According to PBEsol, Si substituting for As in ThCr2Si2-type BaRh2As2 (I4/mmm) (1 in 10) has a near-Fermi-level density of states (DOS, window half-width ≈ 0.4 eV) of 0.608 states/eV per atom.
At the PBEsol level, B20 PtAl (P213) (remark: doubtful) shows a near-Fermi-level density of states (DOS, window half-width ≈ 0.2 eV) of 0.182 states/eV per atom.
According to RPBE, FeSi2 (Fm-3m) has a near-Fermi-level density of states (DOS, window half-width ≈ 0.2 eV) of 0.812 states/eV per atom, a Fermi velocity averaged over the Fermi surface of 4.257 10⁵ m/s, a spin polarisation of the electronic states near the Fermi level of -7.20 % and a highest spin magnetic moment among all atomic sites of 0.305 μ_B.
According to LDA, SnGePI (Pmn21) has a me* of 0.26 m₀.
At the PBE level, a sheet of WSTe (P63mc) (1 layer) (remark: doubtful) shows a CBM depth below vacuum of 2.92 eV.
At the r2SCAN level, C substituting for N (CN) (site 2 of 2) in Sc2AlN3 (Immm) (16.7% C) (remark: doubtful: the moment doesn't fit the electron count, so bands are partly filled on this k-mesh) shows a total spin moment ms of the cell of 0.571 μ_B and a highest spin magnetic moment among all atomic sites of 0.175 μ_B.
According to PBE+D3(BJ), Pb3MgI8 (P2/m) has a unit-cell parameter a of 6.933 angstrom, a lattice constant b of 4.407 angstrom, a cell length c of 15.64 angstrom, a density ρ of 5.772 g/cm^3, an average nearest-neighbor distance of 3.102 angstrom and a cell angle beta (conventional cell) of 90.98 °.
At the PBEsol level, In2Al2P3As (Pm) shows a ΔEf of -0.34 eV per atom.